{"formula": "Sc2Zr2SbAs", "sg": "I4mm", "xc": "DFT (r2SCAN)", "electric field gradient (EFG) Vzz at zirconium nuclei [×10²¹ V/m²]": -2.91, "η of the EFG at Zr": 0.09, "Zr NQCC (absolute value) [MHz]": 12.4, "highest zero-field quadrupole resonance frequency of the Zr nuclei [MHz]": 3.70, "electric field gradient (EFG) Vzz at antimony nuclei [×10²¹ V/m²]": 1.92, "η of the EFG at Sb": 0.00}
{"formula": "SrMg2GaSi", "sg": "I4mm, no. 107", "xc": "DFT (r2SCAN)", "electric field gradient (EFG) Vzz at strontium nuclei [×10²¹ V/m²]": 2.48, "η of the EFG at Sr": 0.00, "Sr NQCC (absolute value) [MHz]": 18.3, "highest zero-field quadrupole resonance frequency of the Sr nuclei [MHz]": 3.05, "electric field gradient (EFG) Vzz at magnesium nuclei [×10²¹ V/m²]": -0.77, "η of the EFG at Mg": 0.41}
{"formula": "Ba2CeSnS6", "sg": "P21/c, no. 14", "xc": "r2SCAN+rVV10", "electric field gradient (EFG) Vzz at barium nuclei [×10²¹ V/m²]": -4.17, "η of the EFG at Ba": 0.85, "Ba NQCC (absolute value) [MHz]": 23.8, "highest zero-field quadrupole resonance frequency of the Ba nuclei [MHz]": 13.2, "electric field gradient (EFG) Vzz at cerium nuclei [×10²¹ V/m²]": 1.37, "η of the EFG at Ce": 0.26}
{"formula": "Rb2NpBr4Cl2", "sg": "C2/m, no. 12", "xc": "r2SCAN+U", "electric field gradient (EFG) Vzz at rubidium nuclei [×10²¹ V/m²]": -1.39, "η of the EFG at Rb": 0.02, "Rb NQCC (absolute value) [MHz]": 4.48, "highest zero-field quadrupole resonance frequency of the Rb nuclei [MHz]": 2.24, "electric field gradient (EFG) Vzz at bromine nuclei [×10²¹ V/m²]": 10.4, "η of the EFG at Br": 0.35}